[r2SCAN+rVV10] clean ruthenium (0001) surface, reaction [C4H7O]* + Hf(NEtMe)4 → NEtMe* + [C4H7O]Hf(NEtMe)3* (Hf(NEtMe)4 = tetrakis(ethylmethylamido)hafnium) at a full inhibitor layer of butanal (bound by butanal → C4H7O* + ½ H2; 3.8 per nm²), less one molecule per cell,, lateral cell area: 1.57 nm² (remark: not checked against measurements): ETS relative to the separated reactants = -0.13 eV, ETS − EIS, with the adsorbed state as initial state (IS) = 1.08 eV, reaction energy to the adsorbed products, relative to the separated reactants = -1.46 eV